Simulation summary

crystal  symmetry  theory  result
BaAu₂SnSeS₃  P1  r2SCAN+rVV10 shifted to the HSE06 gap  principal refractive index at 589 nm (axis inclined 51° to c) 2.71; index of refraction at 40° to the b-axis for a wavelength of 589 nm 2.91; index of refraction at 589 nm along a principal axis tilted 45° from a 2.97
ZrIn₂  I4₁/amd  DFT-r2SCAN  plasma frequency 3.45 eV; Fermi-surface rms average of v_F 5.81 ×10⁵ m/s; bulk resistivity × electron mean free path 25.3 ×10⁻¹⁶ Ω m²; ħω_p,min 3.17 eV; maximum plasma frequency 3.58 eV; resistivity–mean free path product along the best axis 22.6 ×10⁻¹⁶ Ω m²
SrLa₇Cu₃ZnO₁₆  P1  DFT-r2SCAN  per-atom electron population of the occupied Zn(3d) states 9.9; occupied Zn 3d band centre relative to the VBM -5.71 eV; per-atom electron population of the occupied O(2p) states 4.9; occupied O 2p band centre relative to the VBM -2.84 eV
Y₄AgGa₁₂  Im3̄m  DFT-r2SCAN  interband ε_2 at 3 eV 15; interband ε_2 at 5 eV 6.9
LaGeBO₅  P3₁  DFT-r2SCAN  nearest-neighbour B–O distance 1.45 angstrom; nearest-neighbour Ge–O distance 1.72 angstrom; nearest-neighbour La–O distance 2.41 angstrom
BaSc₄O₆  Cmcm  DFT-r2SCAN  enthalpy of formation -3.37 eV per atom
YAu₅  F4̄3m  DFT-r2SCAN  real part of the relative permittivity at 633 nm -2.5; dielectric loss factor ε″ at 633 nm wavelength 18
TlLaSiS4  P21  r2SCAN+rVV10  convex hull distance ΔE_hull 0.0 meV atom⁻¹; atomization energy per atom 4.81 eV per atom; crystallographic density D_x 4.67 g/cm³; formation energy with SOC -1.398 eV per atom